DFT results

ordered CdS0.8Se0.2 (11-20) surface [R-3m], t_film = 3.8 Å by r2SCAN+D4 → electron affinity 4.2 eV
Te4 Tl4 Zr1 (110) surface [C2/m], t_film = 16.2 Å by HSE06 → electron affinity 3.5 eV
As3 Ga3 In2 Sb2 (010) surface [Cm], t_film = 8.5 Å by PBEsol → electron affinity 3.9 eV
As3 B5 Sb2 (100) surface [C2], t_film = 11.7 Å by HSE06 → electron affinity 4.9 eV
Ga2 In1 Te3, neutral tellurium monovacancy (site 6 of 6) in a sheet, 36-atom host supercell by HSE03 → electron affinity 4.0 eV
Cl6 Nb1 Rb1 (11-20) surface [R-3], t_film = 4.7 Å by PBEsol → electron affinity 5.1 eV
BiAlO3 [Pcca], (001) surface, 4.9 Å film by r2SCAN+D4 → electron affinity 2.4 eV
As2 F12 Mn1 [P-1], ultrathin sheet, N = 2 layers by r2SCAN → electron affinity 5.3 eV
Bi1 Sc1 Te3, neutral scandium on the bismuth site in a sheet, 35-atom host supercell by r2SCAN (remark: doubtful) → electron affinity 4.6 eV
CsClF [I4/mmm], (110) surface, 12.0 Å film by HSE06 → electron affinity 2.2 eV
ordered In0.75Ga0.25P (100) surface [I-42m], t_film = 14.4 Å by LDA → electron affinity 4.3 eV
Hf1 Mg1 N2 (10-10) surface [R-3m], t_film = 3.7 Å by r2SCAN → electron affinity 3.0 eV
Au1 S2 Tl1 (100) surface [P4/mbm], t_film = 3.7 Å by HISS+SOC → electron affinity 4.4 eV
Ga2TeS, neutral S vacancy in a sheet, 32-atom cell by PBEsol → electron affinity 4.6 eV
CsCu5Se3 [Pmma], (100) surface, 5.0 Å film by r2SCAN → electron affinity 3.4 eV
Sr2TiO3F2 [P4/nmm], (100) surface, 5.6 Å film by HSE06 → electron affinity 1.9 eV